DFT results

formula	theory	remark	result
Im-3m W(100) on P42/mnm MoO2(001)	r2SCAN+rVV10	-	work of separation 4.59 J m-2; d_min (film–substrate) 1.87 Å; V_CPD -0.0286 eV
ZrSi(010)/PdCoO2(01-12) junction, lattice match 3	r2SCAN+rVV10	-	work of separation 2.49 J m-2; d_min (film–substrate) 1.69 Å; V_CPD -0.486 eV
TiAl3(001)/CoSi(100) junction	r2SCAN+rVV10	-	work of separation 3.62 J m-2; d_min (film–substrate) 2.17 Å; V_CPD -0.310 eV
Pm-3m BaZrO3(110) on Pm-3m BaSnO3(110), fit 2	r2SCAN+rVV10	-	work of separation 3.41 J m-2; d_min (film–substrate) 2.05 Å; interface dipole -0.254 eV
BaTiF6(11-20)/InI(001) junction, lattice match 3	r2SCAN+rVV10	-	work of separation 0.379 J m-2; d_min (film–substrate) 2.66 Å; interface dipole -0.223 eV
ZnSnO3(11-20)/SrNb2O6(010) junction	r2SCAN+rVV10	-	work of separation 1.63 J m-2; d_min (film–substrate) 1.93 Å; interface dipole 0.830 eV
Pm-3m Fe4N(100) on C2/m Hf2Te(001)	r2SCAN+rVV10	-	work of separation 2.32 J m-2; d_min (film–substrate) 2.50 Å; V_CPD 0.865 eV
body-centered cubic W(100)/AgScO2(01-12) junction	r2SCAN+rVV10	this method failed a lab check: work of separation	work of separation 3.32 J m-2